Computed values

crystal  space group  case  method  remark  result
ScHfGa6  P4/mmm  neutral Hf-on-Sc antisite, 32-atom cell, from the pure elements  r2SCAN meta-GGA  -  formation energy 0.6 eV
BaMgO2  Pnma  -  DFT-LDA  doubtful: it includes the strain energy of another functional's geometry  formation energy -3.0 eV per atom